First-principles data

compound	symmetry	method	result
triclinic Cu2FeSbO6	P1	r2SCAN+U	average QTAIM atomic volume of Cu 9.1 Å3; average QTAIM atomic volume of Fe 7.8 Å3; average QTAIM atomic volume of Sb 9.1 Å3; average QTAIM atomic volume of O 11.8 Å3
trigonal KNaTeO3	P-3	r²SCAN	VB1–VB2 splitting 0.55 eV
orthorhombic Pt2MnIn	Pmmn	r²SCAN	nearest-neighbour Pt–Mn distance 2.75 angstrom; nearest-neighbour Pt–In distance 2.79 angstrom
orthorhombic YTiFe10	Pmmm	r²SCAN	Drude plasma energy ħΩ_p 4.04 eV; RMS Fermi velocity 3.99 ×10⁵ m/s; product of resistivity and mean free path 14.5 ×10⁻¹⁶ Ω m²; minimum plasma energy ħω_p 3.65 eV; ωp,max 4.42 eV; ρ × λ (best axis) 11.6 ×10⁻¹⁶ Ω m²
tetragonal YRuGa5	P4/mmm	r²SCAN	incompressibility 97 GPa
trigonal CsMgCoH6	P312	r²SCAN	H-site Vzz 1.09 ×10²¹ V/m²; electric field gradient asymmetry η at the hydrogen nucleus 0.43; H quadrupolar coupling constant CQ (absolute value) 0.075 MHz; highest H NQR frequency 0.065 MHz
orthorhombic Li8Sb2Se	Immm	r²SCAN	VB1–VB2 splitting 0.16 eV
monoclinic CuAu3Al	C2/m	r²SCAN	DOS(EF) 0.29 per eV per atom
orthorhombic Rb2BiWO4(PO4)	Ibca	r²SCAN	second-order elastic constant C44 11.0 GPa; second-order elastic constant C55 8.6 GPa; second-order elastic constant C66 24.0 GPa
monoclinic RbCoMnSe3	P2_1/m	r²SCAN	number of electrons in occupied 4p states per Se atom 4.9; mean energy of the filled selenium 4p states measured from the Fermi level -2.98 eV
cubic MnNiCuIn	F-43m	r²SCAN	400–700 nm absorption cross section per volume of a sphere in water in the small-particle limit 23 μm²/μm³; 700–1350 nm absorption cross section per volume of a sphere in water in the small-particle limit 6.4 μm²/μm³
TiWP	P-62m	r²SCAN	DOS(EF) 0.33 per eV per atom